Simulation summary

DFT (r2SCAN) run on AgNi2InSb (P3m1) finished: resistivity times mean free path, ρλ (along c) = 25.06 10⁻¹⁶ Ω m²
DFT-PBEsol run on Cu2GaSi (P4/mmm) finished: resistivity times mean free path, ρλ (along c) = 8.672 10⁻¹⁶ Ω m²
DFT-PBEsol run on ZrCo2Si2 (I4/mmm) finished: resistivity times mean free path, ρλ (along c) = 8.309 10⁻¹⁶ Ω m²
DFT (r2SCAN) run on ScZr3Al2 (P-4m2), on the lattice of ScZr3Sn2 finished: resistivity times mean free path, ρλ (along c) = 34.18 10⁻¹⁶ Ω m²
DFT-PBEsol run on CaCuGeSi2 (I4mm), in the CaPtGeSi2 lattice finished: resistivity times mean free path, ρλ (along c) = 54.47 10⁻¹⁶ Ω m²
DFT-PBEsol run on SrZnGa4 (P6/mmm) finished: resistivity times mean free path, ρλ (along c) = 18.41 10⁻¹⁶ Ω m²
DFT (r2SCAN) run on Ca3Zn (P-6m2) finished: resistivity times mean free path, ρλ (along c) = 12.46 10⁻¹⁶ Ω m²
DFT (r2SCAN) run on PtCd (P4/nmm) finished: resistivity times mean free path, ρλ (along c) = 15.20 10⁻¹⁶ Ω m²
DFT (r2SCAN) run on AlB2 (P6/mmm) finished: resistivity times mean free path, ρλ (along c) = 6.733 10⁻¹⁶ Ω m²
DFT (r2SCAN) run on MgLaCu (P4/nmm) finished: resistivity times mean free path, ρλ (along c) = 35.22 10⁻¹⁶ Ω m²
DFT (r2SCAN) run on BaPtGa (P4/nmm) finished: resistivity times mean free path, ρλ (along c) = 28.81 10⁻¹⁶ Ω m²
DFT (r2SCAN) run on LaRhGe (P4/nmm) finished: resistivity times mean free path, ρλ (along c) = 41.70 10⁻¹⁶ Ω m²
DFT (r2SCAN) run on Zr4PtGa (I422) finished: resistivity times mean free path, ρλ (along c) = 11.27 10⁻¹⁶ Ω m²
DFT-PBEsol run on Ba2CuN2 (I4/mmm), in the Ca2CuN2 lattice finished: resistivity times mean free path, ρλ (along c) = 63.46 10⁻¹⁶ Ω m²
DFT (r2SCAN) run on Sr2Au3Sn (R-3m) finished: resistivity times mean free path, ρλ (along c) = 11.19 10⁻¹⁶ Ω m²
DFT (r2SCAN) run on La2SrIn (P4/mmm) finished: resistivity times mean free path, ρλ (along c) = 58.61 10⁻¹⁶ Ω m²
DFT (r2SCAN) run on SrPd2P2 (I4/mmm) finished: resistivity times mean free path, ρλ (along c) = 10.06 10⁻¹⁶ Ω m²
DFT (r2SCAN) run on SrAuLiSi2 (I-4m2) finished: resistivity times mean free path, ρλ (along c) = 13.11 10⁻¹⁶ Ω m²
DFT (r2SCAN) run on MgRu2ZnGa2 (P-3m1) finished: resistivity times mean free path, ρλ (along c) = 32.41 10⁻¹⁶ Ω m²
DFT-PBEsol run on TiHf2Ga (P4/mmm), in the TiNb2Ga lattice finished: resistivity times mean free path, ρλ (along c) = 12.26 10⁻¹⁶ Ω m²
DFT (r2SCAN) run on SrYPt2Ga2 (P-3m1) finished: resistivity times mean free path, ρλ (along c) = 28.64 10⁻¹⁶ Ω m²
DFT (r2SCAN) run on IrPdNi2Ge2 (P4mm) finished: resistivity times mean free path, ρλ (along c) = 19.68 10⁻¹⁶ Ω m²
DFT (r2SCAN) run on BaAuIn2Si (I4mm) finished: resistivity times mean free path, ρλ (along c) = 55.66 10⁻¹⁶ Ω m²
DFT (r2SCAN) run on CuSe2 (P63/mmc) finished: resistivity times mean free path, ρλ (along c) = 12.23 10⁻¹⁶ Ω m²